Computed values

Formula & Space group & System & Theory & Remark & Result & experiment \\
\hline
alpha-Si$_{3}$N$_{4}$ & - & -1% biaxial strain in the (10-10) plane & DFT (PBEsol) & - & lowest Γ-point phonon frequency excluding acoustic modes (imaginary reported as negative) 188.1 1/cm; orientationally averaged electronic relative permittivity ε$_{r}$,∞ 4.316 & unstrained Si3N4 (amorphous): electronic permittivity 3.8 \\
MoS$_{2}$ & - & ultrathin sheet, +3% uniaxial strain along a shortest lattice vector & DFT (PBE) & - & lowest Γ-point phonon frequency excluding acoustic modes (imaginary reported as negative) 270.2 1/cm & - \\
brucite-type H$_{2}$CdO$_{2}$ & - & -1.5% uniaxial strain along [0001], other dimensions held & r²SCAN+D3(BJ)-ATM & - & lowest Γ-point phonon frequency excluding acoustic modes (imaginary reported as negative) 250.8 1/cm; orientationally averaged electronic relative permittivity ε$_{r}$,∞ 3.263; isotropically averaged refractive index n(λ → ∞) 1.806; birefringence (n$_{e}$ − n$_{o}$) -0.157 & unstrained H2CdO2 (P-3m1): refractive index 1.802 (at 589 nm, middle principal value) \\
trigonal TiS$_{2}$ & P$\bar{3}$m1, No. 164 & +2.4% uniaxial strain along [1-100], other dimensions held & GFN1-xTB (tight binding) & doubtful: it relaxed to a cell whose proportions differ from the given one's by over 8% & lowest Γ-point phonon frequency excluding acoustic modes (imaginary reported as negative) 218.0 1/cm & - \\
monoclinic MnCoNi$_{6}$ & C2/m, No. 12 & - & MEAM (force field) & - & lowest Γ-point phonon frequency excluding acoustic modes (imaginary reported as negative) 143.0 1/cm & - \\
rhombohedral InAlSb$_{2}$ & R3m, No. 160 & - & PET-MAD-S 1.6 (machine-learned potential) & - & lowest Γ-point phonon frequency excluding acoustic modes (imaginary reported as negative) 39.39 1/cm & - \\
Bi$_{2}$SeTe$_{2}$ & - & ultrathin sheet & WC & - & lowest Γ-point phonon frequency excluding acoustic modes (imaginary reported as negative) 40.24 1/cm & - \\
Zn3S2Se & P3m1 & +3.6% biaxial strain in the (0001) plane, other dimensions held & DFT (PBEsol) & - & lowest Γ-point phonon frequency excluding acoustic modes (imaginary reported as negative) 42.38 1/cm & - \\